Calculated properties

Crystal & Symmetry & Functional & Result \\
\hline
triclinic Cu2CoSeO6 & P-1, No. 2 & HSE06 & calculated minimum direct band gap 2.05 eV \\
triclinic C13H14BrN3O2 & P-1, No. 2 & HSE06 & calculated minimum direct band gap 4.36 eV; calculated E_g (with SOC) 4.29 eV \\
monoclinic Ag3SnP7 & P2_1/m, No. 11 & HSE06 & calculated minimum direct band gap 1.23 eV; calculated E_g (with SOC) 1.09 eV; calculated spin-orbit-corrected direct band-gap energy 1.22 eV \\
monoclinic GdWO4Cl & C2/m, No. 12 & HSE06 & calculated minimum direct band gap 4.99 eV; calculated E_g (with SOC) 4.55 eV \\
monoclinic Fr2PuO2Cl4 & C2/m, No. 12 & HSE06 & calculated minimum direct band gap 2.88 eV \\
hexagonal TlTaSi3O9 & P-6c2, No. 188 & HSE06 & calculated minimum direct band gap 5.72 eV; calculated E_g (with SOC) 5.54 eV; calculated spin-orbit-corrected direct band-gap energy 5.56 eV \\
monoclinic Tl3PbCu2F9 & C2/m, No. 12 & r²SCAN & calculated minimum direct band gap 1.09 eV; calculated E_g (with SOC) 1.05 eV \\
orthorhombic Li4Ba3As4 & Immm, No. 71 & HSE06 & calculated minimum direct band gap 0.67 eV; calculated E_g (with SOC) 0.53 eV; calculated spin-orbit-corrected direct band-gap energy 0.63 eV \\